Simulation summary

With r2SCAN+rVV10 with HSE06 band edges, we obtain for a SnSb$_2$Te$_4$/HfNBr heterobilayer an electron barrier from the bottom layer into the top layer of -0.336 eV.

With r²SCAN, we obtain for a (100) slab of Cd$_4$OS$_3$ (space group Pmn2$_1$, no. 31) a γ$_{surf}$ of 0.49 J/m^2.

With r2SCAN+rVV10 with HSE06 band edges, we obtain for Im-3m Ta(110) on P-4m2 Ga2AsP(100) [zincblende (110)] (remark: this method failed a lab check: a barrier's change between two metals on one substrate) an electron barrier height of 0.978 eV and a hole barrier height of 0.782 eV.

Calculations on a (501) slab of Cu$_2$CdIn$_2$Se$_5$ (space group C222$_1$, no. 20) with r²SCAN yield a γ$_{surf}$ of 0.43 J/m^2.

With r2SCAN+rVV10 with HSE06 band edges, we obtain for the Pt (100)/Ag$_2$ZnSnS$_4$ (001) interface (remark: this method failed a lab check: a barrier's change between two metals on one substrate) an electron barrier height of 0.0908 eV and a hole barrier height of 1.23 eV.

Calculations on the Sb$_2$Te (0001)/Ca$_3$VN$_3$ (001) interface with r2SCAN+rVV10 (remark: this method failed a lab check: work of separation) yield a work per unit area to separate the interface into two free surfaces of 0.852 J/m^2.

With r2SCAN+rVV10, we obtain for the CaO$_2$ (001)/SnO$_2$ (110) interface a work per unit area to separate the interface into two free surfaces of 0.719 J/m^2, a shortest nearest-neighbor distance across the interface of 2.34 Å and an interface dipole of -0.654 eV.

Calculations on amorphous Nb0.6Si0.4O2.3 on GaN with dielectric-dependent PBE0 (remark: a learned potential made the glass) yield a calculated gate dielectric bandgap of 6.14 eV.

Calculations on Cmce P(010) on Pna21 ZnGeN2(010) with r2SCAN+rVV10 with HSE06 band edges yield a hole barrier from the film into the substrate of 2.37 eV and an electron barrier from the substrate into the film of -0.506 eV.

Calculations on a Si$_{0.25}$Ge$_{0.75}$/Si heterostructure, coherently strained to (110)-oriented Si$_{0.5}$Ge$_{0.5}$ with HSE06+SOC yield an electron barrier from the first layer into the second layer of -0.396 eV, a hole barrier from the first layer into the second layer of 0.556 eV, a calculated bandgap of the first layer of 0.815 eV and a calculated bandgap of the second layer of 0.975 eV.

Calculations on the ScNi$_2$ (100)/InGaO$_3$ (10$\bar{1}$2) interface with r2SCAN+rVV10 yield a shortest nearest-neighbor distance across the interface of 1.96 Å and an interface dipole of -2.16 eV.

With r2SCAN+rVV10 with HSE06 band edges, we obtain for the LaCuO$_3$ (01$\bar{1}$2)/BaSiO$_3$ (001) interface (remark: this method failed a lab check: a barrier's change between two metals on one substrate) an electron barrier height of 4.88 eV and a hole barrier height of 1.58 eV.